First-principles data

CoPtSi4 (space group R-3m), substitutional nickel on the cobalt site, 1 out of 4 | r²SCAN | substitutional energy: 0.26 eV
In2GaTe4 (space group P3m1), 2D sheet, 2 ML | PBE+rVV10L (remark: doubtful) | work function Φ: 4.05 eV